DFT results

We ran DFT-PBEsol on NaCdCl<sub>3</sub> (sodium cadmium chloride) (R-3, No. 148) (same cell size and shape as NaCdBr<sub>3</sub>) and found that its effective mass of electrons is 0.42 m0.
We ran WC on K<sub>2</sub>Na<sub>3</sub>Br<sub>5</sub> (potassium sodium bromide) (C2/m, No. 12) (remark: doubtful: it includes the strain energy of another functional's geometry) and found that its enthalpy of formation is -1.9 eV per atom.
When Co<sub>3</sub>RuNi<sub>4</sub>Si<sub>4</sub> (cobalt ruthenium nickel silicide) (P-1, No. 2) ((100) plane strained biaxially by +1%) is calculated with DFT-HSE06, the D(E) averaged from about 0.4 eV below to about 0.4 eV above E<sub>F</sub> is 0.495 states/eV per atom.
When Mg4ZnS5 (R3m) is calculated with DFT-PBEsol, the frequency of the lowest Γ-point optical mode (negative values denote imaginary frequencies) is 46.41 cm^-1, the average electronic part of the relative permittivity is 4.481, the directionally averaged long-wavelength refractive index is 2.117 and the n<sub>e</sub> − n<sub>o</sub> is -0.030.
When tetragonal β-Bi<sub>2</sub>O<sub>3</sub> is calculated with MS2, the effective mass of electrons is 0.29 m0.
We ran Stillinger-Weber (force field) on CdHgSe<sub>2</sub> (cadmium mercury selenide) (R3m, No. 160) and found that its Hill-averaged shear modulus G<sub>H</sub> is 24.40 GPa, its E<sub>VRH</sub> is 63.40 GPa, its C11 is 88.17 GPa, its C12 is 36.12 GPa, its C13 is 33.42 GPa and its C33 is 90.95 GPa.
When PdPt2NiGe2 (P3m1) is calculated with MACE-MPA-0 (machine-learned potential), the C44 is 45.44 GPa, the Poisson's ratio from the Hill-averaged bulk and shear moduli is 0.380, the longitudinal sound velocity v<sub>l</sub> (polycrystalline) is 3.902 km s⁻¹, the transverse elastic wave velocity in the polycrystal is 1.715 km s⁻¹ and the Debye temperature Θ<sub>D</sub> from the average sound velocity is 232.4 K.
We ran DFT-HSE06 on Ba2Cu4Sn3Bi (P-4m2) and found that its cell volume per atom is 24 Å³ per atom.
We ran DFT-PBEsol on BaFeSO6 (P312) and found that its enthalpy of formation is -1.7 eV per atom.
When CCl<sub>3</sub>F<sub>3</sub>Ge (C2/m, No. 12) is calculated with DFT (LDA), the effective mass of electrons is 3.26 m0.
When Na<sub>2</sub>CdBr<sub>4</sub> (sodium cadmium bromide) (Cmmm, No. 65) is calculated with DFT (LDA), the effective mass of electrons is 0.32 m0.
When the V-Fe compound VFe<sub>2</sub> (I4/mmm, No. 139) is calculated with SevenNet-0 (machine-learned potential), the enthalpy of formation is -0.2 eV per atom.
We ran AM05 on SrBi<sub>2</sub>O<sub>6</sub> (strontium bismuth oxide) (P-31m, No. 162) (under 7.5 GPa) and found that its calculated lowest direct bandgap is 1.860 eV.
When ZrPtSe2Te2 (P-3m1) is calculated with r2SCAN+rVV10, the crystal density is 7.623 g cm⁻³, the average nearest-neighbor distance is 2.711 Å, the unit-cell edge length a is 3.827 Å, the cell length c is 12.02 Å and the mean Zr-site bond distance (CN = 6) is 2.883 Å.
We ran vdW-DF-C09 on the Y-Rh-Zn-Au compound Y<sub>3</sub>Rh<sub>2</sub>ZnAu<sub>2</sub> (Ama2, No. 40) ([100]–[001] shear strain: +1.5%) and found that its calculated energy band gap is 0.0 eV.
We ran SCAN+rVV10 on ScTiZr6 (P-6m2) (remark: doubtful: it includes the strain energy of another functional's geometry) and found that its enthalpy of formation is 0.0 eV per atom.
When SiGeS4 (P1) is calculated with DFT-r2SCAN, the energy relative to the I-4 ordering is 2.492 meV atom⁻¹.
When C<sub>10</sub>H<sub>15</sub>N<sub>3</sub>S<sub>8</sub> (P1, No. 1) is calculated with optB88-vdW, the effective mass of electrons is 3.20 m0.
We ran PET-OMAD-S (machine-learned potential) on Mo2Ru (I4/mmm) and found that its enthalpy of formation is 0.2 eV per atom.
We ran DFT-r2SCAN on AgPtCuAl5 (P4mm) (+0.75% uniaxial strain along [001]) and found that its calculated energy band gap is 0.0 eV.
When Sr2FeIr4Ge3 (P-4m2) is calculated with DFT-PBEsol, the cell volume per atom is 18 Å³ per atom.
We ran DFT-PBEsol on the Fe-Co-Pd compound Fe<sub>3</sub>Co<sub>4</sub>Pd (Pm, No. 6) ((001) plane strained biaxially by -1.5%) and found that its net magnetization is 1.9 μ_B/atom.
When Y<sub>3</sub>AgO (yttrium silver oxide) (P4/mbm, No. 127) is calculated with DFT-HSE06 (remark: doubtful: it includes the strain energy of another functional's geometry), the enthalpy of formation is -1.3 eV per atom.
We ran DFT-PBEsol on InFeGaF<sub>6</sub> (indium iron gallium fluoride) (C2, No. 5) (all spins aligned parallel) and found that its cell volume per atom is 16 Å³ per atom.